DFT results

r2SCAN meta-GGA run on vanadium iron germanide (V4Fe5Ge) (space group P4/mmm, no. 123) (remark: doubtful) finished: magnetic moment = 0.49 μB/atom